{"compound": "BaNH", "space_group": "I4mm", "method": "r2SCAN+rVV10", "E_form [eV/atom]": -0.79, "measured": "BaNH (Fm-3m): formation enthalpy = -225 kJ/mol (298 K)"}